Simulation summary

crystal  case  theory  remark  result
single-silanol-terminated (101) surface of α-cristobalite SiO2 with a hydroxyl density of 4.9 nm⁻²  etch step (*O)3HfF + H2O(g) → (*O)2HfF(OH)···*OH (H2O adding across the Hf-O back bond; Hf in place of the reacting Si atom), 1.63 nm² surface cell  r2SCAN+rVV10  charges from the smooth valence density  partial charge (Bader) on the reacting hafnium at the transition state 2.67 e; partial charge (Bader) on the reacting hydrogen at the transition state 0.67 e
HfO2 (amorphous, 6.7 surface F per nm²)  reaction BuSH → SBu* + H* (by S-H scission; BuSH = butanethiol), 1.19 nm² supercell  r2SCAN+rVV10  one patch of a glass that a learned potential made; the slab has a lower form  Bader net atomic charge of the reacting Hf at the saddle point 2.68 e; Bader net atomic charge of the reacting O at the saddle point -1.34 e; Bader net atomic charge of the reacting S at the saddle point -0.56 e; Bader net atomic charge of the reacting H at the saddle point 0.46 e